DFT results

## orthorhombic Nb-Rh-Pt compound NbRhPt3 (Cmcm)
r²SCAN results
average QTAIM atomic volume of Nb: 11.6 Å3
average QTAIM atomic volume of Rh: 14.6 Å3
average QTAIM atomic volume of Pt: 16.7 Å3

## orthorhombic Hf-Mn-Al compound HfMn5Al7 (Imm2)
r²SCAN results
ω_p: 1.57 eV
r.m.s. Fermi speed: 1.62 ×10⁵ m/s
ρλ: 35.4 ×10⁻¹⁶ Ω m²
ω_p,min: 1.48 eV
maximum plasma frequency: 1.70 eV
ρλ product along the best axis: 31.4 ×10⁻¹⁶ Ω m²

## monoclinic rubidium mercury bromide (RbHg5Br11) (C2/m)
r²SCAN + SOC results
spin splitting of the valence band: 0.00 meV
linear spin-splitting coefficient for holes: 0.00 eV Å
magnitude of the conduction-band spin splitting: 0.00 meV
spin-splitting coefficient α for conduction electrons: 0.00 eV Å

## Sc4Zr3O12 (P1)
r²SCAN results
effective mass m_n* for electrons 21° away from [10−1]: 3.8 m₀
conduction-band effective mass at 18° to the b direction: 4.3 m₀
effective mass m_n* for electrons 20° away from [111]: 7.6 m₀